DFT results

With HSEsol, we obtain for NaMnF3 in Pnma a spin moment per Mn atom of 4.22 μ_B.